Calculated properties

Task: estimate the r2SCAN+rVV10 result for C6H12O4 (P2/c, No. 13).
Answer: effective mass of holes at 12° to the ab-plane normal 7.8 m₀ and hole eff. mass (12° from a) 29 m₀

Task: estimate the DFT (r2SCAN) result for Ba9Nb2O(CN2)N8 (P-1, No. 2).
Answer: stiffness coefficient c24 0.2 GPa, stiffness coefficient c25 0.9 GPa, stiffness coefficient c26 -1.1 GPa, stiffness coefficient c34 1.1 GPa, stiffness coefficient c35 -1.0 GPa and stiffness coefficient c36 -2.1 GPa

Q: What does DFT (r2SCAN) give for YPt6Zn (P4/mmm)?
A: The Bader partial charge averaged over Y sites is 1.79 e, the Bader partial charge averaged over Pt sites is -0.43 e and the Bader partial charge averaged over Zn sites is 0.78 e.

Q: What does DFT (r2SCAN) give for Pd6CuSn (P4/mmm, No. 123)?
A: The C_abs/V of a small sphere in water (400–700 nm) is 18 μm²/μm³ and the C_abs/V of a small sphere in water (700–1350 nm) is 5.0 μm²/μm³.

Q: What does r2SCAN+rVV10 shifted to the HSE06 gap give for RbNa2SbCl6 (R3, No. 146)?
A: The real part of the refractive index at 589 nm with the electric field perpendicular to c is 1.88 and the refractive index n in the crystallographic c direction at λ = 589 nm is 1.85.

Task: estimate the hybrid DFT (HSE06) result for Ce4CBr4Cl (C2/m, No. 12).
Answer: calculated E_gap 0.00 eV

Q: What does hybrid DFT (HSE06) give for Ce2(CN2)NBr (Cmmm, No. 65)?
A: The calculated E_gap is 1.95 eV.

Q: What does DFT (r2SCAN) give for La6Ir3Ga (P21/m, No. 11)?
A: The maximum ρλ over the transport axes is 65.9 ×10⁻¹⁶ Ω m².

Q: What does DFT (r2SCAN) give for Pt2NiSi (Fmmm, No. 69)?
A: The partial DOS of Pt 5d states at E_F per eV and Pt atom is 0.21, the partial DOS of Ni 3d states at E_F per eV and Ni atom is 0.40 and the partial DOS of Si 3p states at E_F per eV and Si atom is 0.088.

Q: What does DFT (r2SCAN) give for LiCeCuS3 (P21/m, No. 11)?
A: The E_f is -1.47 eV per atom.

Task: estimate the DFT (r2SCAN) result for BaCu3O4 (Cmmm).
Answer: hole mass along the a-axis 0.59 m₀ and hole mass along the b-axis 1.1 m₀

Task: estimate the DFT (r2SCAN) result for CaMg8Ir4 (I4/mmm).
Answer: DOS(E_F) 0.48 per eV per atom